DFT results

At the r2SCAN level, an O atom (bonded to 1 In, 1 Ga and 1 Zn; 3.57 Å from the defect) at an O vacancy (charge +2; the missing O was bonded to 2 In and 1 Ga; nearest metals In at 2.6 Å, In at 2.6 Å, Zn at 2.8 Å, In at 2.9 Å and Ga at 3.1 Å) in a-InGaZnO4 model prepared by cooling at 270 K/ps (remark: such values missed their lab check; a learned potential made the glass) shows a ¹⁷O quadrupole coupling C_Q (eQV_zz/h) of 6.38 MHz and an electric field gradient asymmetry parameter of 0.70.